DFT results

K1 Li1 O2 Zn1 (P3m1); HSE06+BSE; refractive index at 589 nm including excitonic effects: 1.994
Au2 Ba4 O1 S7 Sr1 (Cm); DFT (LDA) (remark: doubtful: it includes the strain energy of another functional's geometry); alloy formation enthalpy from the I4/mmm parent compounds Ba4SrAu2O8 and Ba4SrAu2S8: 35.80 meV per atom
Ag1 Pd2 Sn2 (P-3m1); DFT-r2SCAN; N(E) within ~0.2 eV of E_F: 0.289 states/eV per atom; directionally averaged bare plasma frequency: 5.567 eV; basal-plane Drude plasma energy ħω_p: 5.645 eV; c-axis Drude plasma frequency: 5.406 eV; ρ × λ (directional average): 15.12 10⁻¹⁶ Ω m²; basal-plane ρλ: 14.51 10⁻¹⁶ Ω m²
C2 Mo1 Sc1 (P63/mmc); HSE12+SOC; average volume per atom: 10.9 Å³/atom
Ge2 N8 Si3 Sn1 (Pm); HSEsol+SOC; alloy formation enthalpy from the Pm parent compounds SnSi5N8 and SnGe5N8: 15.34 meV per atom
Ce1 Pd2 Sb2 Zr1 (C2/m), uniaxial strain ∥ [11-20]: +3%; DFT-r2SCAN; highest spin magnetic moment among all atomic sites: 0.984 μB
Cu1 La1 Sc2 (P4mm), constrained to the LaY2Cu lattice; DFT-r2SCAN; theoretical bandgap energy: 0.00 eV
Bi4 Cd1 Ga4 S1 (R3m); MACE-MPA-0 (machine-learned potential); G_H: 16.27 GPa; Hill-averaged Young's modulus: 43.42 GPa; elastic modulus C11: 70.15 GPa; elastic modulus C12: 32.99 GPa; elastic modulus C13: 27.85 GPa; elastic modulus C33: 74.46 GPa